{"formula": "CH3CN(a) → CH2CN(a) + H(a) on TiN(100)-N/Ti", "xc": "rev-vdW-DF2", "remark": "this method missed its lab check", "activation barrier from the adsorbed reactant [eV]": 1.08, "energy of the transition state relative to the gas-phase reactant [eV]": 0.40}
{"formula": "near-interface O vacancy in Al2O3/GaN(0001)", "case": "0.8 Å into the amorphous Al2O3 from interface 1, the Ga face, (0001), of GaN against Al2O3, total charge 0, reaction: the O vacancy + H2 → 2 H on its cations", "xc": "HSE06", "remark": "one path at one site in one model; not checked against measurements", "forward barrier [eV]": 1.25, "reverse barrier [eV]": 2.16, "reaction energy (final less initial state) [eV]": -0.90}